Simulation summary

Task: estimate the HSE06 ΔSCF on r²SCAN+rVV10 geometries result for a Si atom (bonded to 2 N and 2 C) of intact adsorbed SiMe2(NMe2)2 on bare Si0.5Ge0.5(100), with buckled dimers (p(2×2)) (coverage 0.82 per nm²) (remark: not checked against measurements; one random arrangement of the alloy; at best metastable, as a reacted form is lower).
Answer: Si 2p3/2 core-level shift relative to Si bonded to 2 N and 2 C in gas-phase SiMe2(NMe2)2 0.83 eV

Task: estimate the PBEsol ΔSCF on r²SCAN+rVV10 geometries result for a Si atom (in C4H11NSi; bonded to H and N, and to O and Ir of the surface) of reacted SiH3(NEt2) (split into C4H11NSi (on Ir and O), OH (with O from the slab, with no bond to the surface) and H (on Ir)) on Ir(111) slab with a p(2×2) array of O adatoms in threefold fcc positions (¼ monolayer) (surface concentration Γ = 0.98 nm⁻²) (remark: not checked against measurements; other products may be lower).
Answer: core-level Si 2p3/2 binding-energy shift (relative to Si bonded to 3 H and N in gaseous SiH3(NEt2), after adding the adsorbate-free surface's work function) -0.60 eV